First-principles data

At the RPBE//r²SCAN+rVV10 level, the etch step *RhBr + *Br → RhBr2(g) (the Rh is an adatom, and takes Br from the terrace) on Rh(111) with 4.0 Br per nm² on its terrace (0.99 nm² cell) (remark: not checked against measurements; another form of the site takes a further ligand with no barrier; its electronic state is in doubt; r2SCAN+rVV10's magnetism here may be an artefact; the open-shell product is less sure) shows a ΔE to the separated products of 2.20 eV.
According to B2GP-PLYP-D3(BJ)//ωB97X-D3(BJ), the gas-phase dissociative electron attachment e⁻ + RuMeF2 → RuF2⁻ + CH3 (remark: not checked against measurements) has an Eth (thermochemical, 0 K) of -0.03 eV.
According to HSE, the nitrogen–vacancy pair in diamond cubic silicon (lowest-energy configuration for each charge state) (remark: it may have changed its form) has a (+1/0) transition level above the valence band maximum under -2% biaxial (001) in-plane strain, for the lowest-energy orientation of 0.002 eV and a thermodynamic transition level (+1/0) relative to the valence band maximum, uniaxial stress along [110] giving -1% strain, energetically preferred orientation of 0.073 eV.
At the r²SCAN+rVV10 level, isopropoxodimethylaluminium adsorbed on a full inhibitor layer of bis(dimethylamino)dimethylsilane (bound by SiMe2(NMe2)2 → SiC4H12N* + C2H6N*; 1.3 per nm²) on bare tungsten(110) (1.48 nm² surface unit cell) shows a d(Al_mol···C_inh), shortest of 2.66 angstrom, a vertical distance of the precursor's Al above the undisturbed layer's highest heavy atom of 2.2 angstrom and a Bader charge of the adsorbate of -0.02 e.
According to HSE, zinc-site aluminum paired with the oxygen self-interstitial in IGZO (InGaZnO4) (P2/m) (Ga and Zn ordered in rows, charge 0, spin 1/2, about C1 symmetry, nucleus: In with 6 O at 2.16 to 2.23 Å, 3.44 Å from the atom with the most spin) (remark: this charge is never the stable one) has a NQCC of ¹¹⁵In of 138 MHz, a η of 0.44 and a local spin population from Voronoi analysis of 0.000 electrons.
At the PBEsol at r²SCAN's lattice level, C on O's site next to Mg on Zr's site in monoclinic ZrO2 (P21/c) (charge +4, at a 3-fold site of O, C1 symmetry, local vibrational mode: the 3rd highest of 3, mostly of atoms other than the defect's C) (remark: its lab check passed, but had no case like this) shows a ν_harm of 1066 cm-1.
According to CCSD(T)//ωB97X-D3(BJ), electron-impact cracking of SiHI gas to SiH⁺ + I + 2e⁻ (remark: not checked against measurements) has an Eth (thermochemical, 0 K) of 10.86 eV.
At the r²SCAN ΔSCF on r²SCAN+rVV10 geometries level, a C atom (in C9H24N3Zr; bonded to 3 H and C; one of 3 alike) of the adsorbed product of the step O-H* + Zr(NEtMe)4 → O-Zr(NEtMe)3* + HNEtMe on α-cristobalite SiO2(101) with 4.9 single silanols per nm² (coverage 0.61 per nm²) (remark: its lab check passed, but had no case like this; the product may have lower forms) shows an EB(C 1s) (adsorbate-free surface E_vac = 0, calibrated to one experimental line) of 290.08 eV.